Calculated properties

Q: What does DFT (LDA) give for (Zn, Hf)-codoped w-AlN with Zn on 8.33% and Hf on 8.33% of cation sites ((0001) growth plane, 0% biaxial strain, one quasi-random Al40Zn4Hf4N48 simulation cell, free of domain walls) (remark: the same calculation in r2SCAN+rVV10 missed its lab check)?
A: The d33,f along the film normal is 6.21 pm/V.

Q: What does DFT (LDA) give for wurtzite-structure ZnO with 8.33% of its cation sites occupied by Ca ((0001) growth plane, +1% biaxial strain, one quasi-random Zn44Ca4O48 simulation cell, free of domain walls) (remark: the same calculation in r2SCAN+rVV10 missed its lab check)?
A: The d33,f along the film normal is 9.25 pm/V.

Task: estimate the r2SCAN+rVV10 result for polar o-Hf0.5Zr0.5O2 with 6.25% of the cations replaced by Ce ((001) thin film under +2% epitaxial strain, equal biaxial, one Hf15Zr15Ce2O64 SQS supercell, single-domain, Cartesian 1 along the longest lattice vector of the polar cell, 3 along +P with fluorite as the zero of polarization) (remark: not checked against measurements).
Answer: d33,f along the film normal -6.52 pm/V

Q: What does DFT (LDA) give for w-Al0.75Sc0.25N with 6.25% Si and 2.08% compensating vacancies on the cation sublattice ((0001) growth plane, -3% biaxial strain, one quasi-random Al32Sc12Si3N48 simulation cell, free of domain walls) (remark: the same calculation in r2SCAN+rVV10 missed its lab check)?
A: The d33,f along the film normal is 5.26 pm/V.

Q: What does DFT-r2SCAN give for polar orthorhombic ZrO2 (space group Pca2₁) (coherently strained (011) film, 0% biaxial, single ferroelectric domain, 1-axis long, 3-axis parallel to the fluorite-referenced polarization) (remark: not checked against measurements)?
A: The d33,f along the film normal is -1.95 pm/V.

Q: What does r2SCAN+rVV10 give for polar orthorhombic (Pca21) ZrO2 with Al on 12.5% of the cation sites and Nb on 12.5% of the cation sites (stress-free, one quasi-random Zr24Al4Nb4O64 cell, single domain, axis 1 the long one and 3 along the polarization as counted from fluorite) (remark: not checked against measurements)?
A: The effective piezoelectric coefficient d33,f of a clamped film along c is -5.41 pm/V.

Q: What does r2SCAN+rVV10 give for wurtzite-structure GaN with 16.7% of its cation sites occupied by Y ((0001) growth plane, +2% biaxial strain, one quasi-random Ga40Y8N48 simulation cell, free of domain walls) (remark: this method missed its lab check)?
A: The d33,f along the film normal is 6.73 pm/V.

Task: estimate the DFT-r2SCAN result for barium-doped HfO2 in the polar Pca2_1 phase, Ba on 3.12% of cation sites with compensating V_O on 1.56% of O sites ((001) thin film under +1% epitaxial strain, equal biaxial, one Hf31BaO63 SQS supercell, single-domain, Cartesian 1 along the longest lattice vector of the polar cell, 3 along +P with fluorite as the zero of polarization) (remark: not checked against measurements).
Answer: d33,f along the film normal -4.56 pm/V

Q: What does DFT (LDA) give for polar orthorhombic (Pca21) ZrO2 with Si on 6.25% of the cation sites ((001) film at -3% biaxial strain, one quasi-random Zr30Si2O64 cell, single domain, axis 1 the long one and 3 along the polarization as counted from fluorite) (remark: not checked against measurements; functionals disagree widely)?
A: The d33,f along the film normal is -1.10 pm/V.

Q: What does DFT (LDA) give for wurtzite AlN with La on 8.33% of the cation sites ((0001) film at +3% biaxial strain, one quasi-random Al44La4N48 cell, single domain) (remark: the same calculation in r2SCAN+rVV10 missed its lab check)?
A: The d33,f along the film normal is 9.64 pm/V.

Q: What does DFT (LDA) give for (Mg, Zr)-codoped w-GaN with Mg on 8.33% and Zr on 8.33% of cation sites ((0001) growth plane, -2% biaxial strain, one quasi-random Ga40Mg4Zr4N48 simulation cell, free of domain walls) (remark: the same calculation in r2SCAN+rVV10 missed its lab check)?
A: The d33,f along the film normal is 2.72 pm/V.

Q: What does DFT-PBEsol give for wurtzite-structure GaN with 8.33% of its cation sites occupied by In ((0001) growth plane, +1% biaxial strain, one quasi-random Ga44In4N48 simulation cell, free of domain walls) (remark: the same calculation in r2SCAN+rVV10 missed its lab check)?
A: The d33,f along the film normal is 2.66 pm/V.

Q: What does DFT-r2SCAN give for polar orthorhombic (Pca21) HfO2 with Al on 6.25% of the cation sites and Ta on 6.25% of the cation sites ((001) film at 0% biaxial strain, one quasi-random Hf28Al2Ta2O64 cell, single domain, axis 1 the long one and 3 along the polarization as counted from fluorite) (remark: not checked against measurements)?
A: The d33,f along the film normal is -3.84 pm/V.

Q: What does DFT-PBEsol give for erbium-doped ZrO2 in the polar Pca2_1 phase, Er on 6.25% of cation sites with compensating V_O on 1.56% of O sites ((111) thin film under -2% epitaxial strain, equal biaxial, one Zr30Er2O63 SQS supercell, single-domain, Cartesian 1 along the longest lattice vector of the polar cell, 3 along +P with fluorite as the zero of polarization) (remark: not checked against measurements)?
A: The d33,f along the film normal is -3.57 pm/V.

Task: estimate the DFT-PBEsol result for w-AlN with 6.25% Zr and 2.08% compensating vacancies on the cation sublattice ((0001) growth plane, 0% biaxial strain, one quasi-random Al44Zr3N48 simulation cell, free of domain walls) (remark: the same calculation in r2SCAN+rVV10 missed its lab check).
Answer: d33,f along the film normal 7.58 pm/V

Q: What does DFT-r2SCAN give for wurtzite-structure ZnO with 50% of its cation sites occupied by Mg ((0001) growth plane, -3% biaxial strain, one quasi-random Zn24Mg24O48 simulation cell, free of domain walls) (remark: the same calculation in r2SCAN+rVV10 missed its lab check)?
A: The d33,f along the film normal is 4.11 pm/V.

Q: What does DFT-r2SCAN give for wurtzite-structure GaN with 16.7% of its cation sites occupied by Lu ((0001) growth plane, +2% biaxial strain, one quasi-random Ga40Lu8N48 simulation cell, free of domain walls) (remark: the same calculation in r2SCAN+rVV10 missed its lab check)?
A: The d33,f along the film normal is 6.29 pm/V.

Q: What does DFT-PBEsol give for calcium-doped ZrO2 in the polar Pca2_1 phase, Ca on 3.12% of cation sites with compensating V_O on 1.56% of O sites ((111) thin film under -2% epitaxial strain, equal biaxial, one Zr31CaO63 SQS supercell, single-domain, Cartesian 1 along the longest lattice vector of the polar cell, 3 along +P with fluorite as the zero of polarization) (remark: not checked against measurements)?
A: The d33,f along the film normal is -4.31 pm/V.

Task: estimate the r2SCAN+rVV10 result for wurtzite GaN with In on 33.3% of the cation sites ((0001) film at -2% biaxial strain, one quasi-random Ga32In16N48 cell, single domain) (remark: this method missed its lab check).
Answer: d33,f along the film normal 1.97 pm/V

Q: What does DFT-r2SCAN give for wurtzite-structure GaN with 8.33% of its cation sites occupied by B ((0001) growth plane, 0% biaxial strain, one quasi-random Ga44B4N48 simulation cell, free of domain walls) (remark: the same calculation in r2SCAN+rVV10 missed its lab check)?
A: The d33,f along the film normal is 1.25 pm/V.

Task: estimate the r2SCAN+rVV10 result for scandium-doped ZrO2 in the polar Pca2_1 phase, Sc on 6.25% of cation sites with compensating V_O on 1.56% of O sites ((001) thin film under +1% epitaxial strain, equal biaxial, one Zr30Sc2O63 SQS supercell, single-domain, Cartesian 1 along the longest lattice vector of the polar cell, 3 along +P with fluorite as the zero of polarization) (remark: not checked against measurements).
Answer: d33,f along the film normal -4.81 pm/V

Q: What does DFT-r2SCAN give for barium-doped HfO2 in the polar Pca2_1 phase, Ba on 6.25% of cation sites with compensating V_O on 3.12% of O sites ((001) thin film under +2% epitaxial strain, equal biaxial, one Hf30Ba2O62 SQS supercell, single-domain, Cartesian 1 along the longest lattice vector of the polar cell, 3 along +P with fluorite as the zero of polarization) (remark: not checked against measurements)?
A: The d33,f along the film normal is -7.42 pm/V.

Task: estimate the DFT (LDA) result for wurtzite-structure ZnO with 16.7% of its cation sites occupied by Mg ((0001) growth plane, +1% biaxial strain, one quasi-random Zn40Mg8O48 simulation cell, free of domain walls) (remark: the same calculation in r2SCAN+rVV10 missed its lab check).
Answer: d33,f along the film normal 7.61 pm/V

Task: estimate the r2SCAN+rVV10 result for polar orthorhombic (Pca21) ZrO2 with Ce on 12.5% of the cation sites ((001) film at 0% biaxial strain, one quasi-random Zr28Ce4O64 cell, single domain, axis 1 the long one and 3 along the polarization as counted from fluorite) (remark: not checked against measurements).
Answer: d33,f along the film normal -5.00 pm/V